Simulation summary

A two-dimensional crystal of MoSSe (P-3m1) (2-layer stack) was studied in MS2, where its VBM depth below vacuum equals 4.78 eV.
A two-dimensional crystal of BN (P-6m2) (3-layer stack) was studied in LDA, where its VBM depth below vacuum equals 6.06 eV.
A sheet of MgCdCl4 (C2/m) (2 layers) was studied in r2SCAN, where its VBM depth below vacuum equals 8.28 eV.
A (010)-oriented film of CaF2 (about 8 Å thick, with bromine in place of the outermost fluorine) was studied in r2SCAN+D3(BJ), where its VBM depth below vacuum equals 6.26 eV.
A (100) film of BaHCl (about 9 Å thick) was studied in LAK, where its VBM depth below vacuum equals 5.11 eV.
The (010) surface plane of ordered In0.5Ga0.5N (Pmc21) (film thickness 11.8 Å) was studied in HSE06@PBE, where its VBM depth below vacuum equals 5.86 eV.
Within LDA, the (010) surface plane of BiTlCl4 (Cmmm) (film thickness 10.1 Å) is found to have a VBM depth below vacuum of 6.67 eV.
Within LDA, the (11-20) surface plane of ordered AlP0.5Sb0.5 (P3m1) (film thickness 6.1 Å) is found to have a VBM depth below vacuum of 5.31 eV.
Within HSE06, the (010) surface plane of GeSe2 (Fdd2) (film thickness 22.1 Å) is found to have a VBM depth below vacuum of 6.42 eV.
The (11-20) surface plane of CuPt-ordered In0.5Ga0.5Sb (film thickness 4.5 Å) was studied in HSE06, where its VBM depth below vacuum equals 5.24 eV.
Within PW91, the (001) surface plane of B1 SrS (film thickness 17.9 Å) is found to have a VBM depth below vacuum of 4.59 eV.
A sheet of Hf3TiS8 (P-3m1) (1 layer) was studied in HSE06, where its VBM depth below vacuum equals 6.75 eV.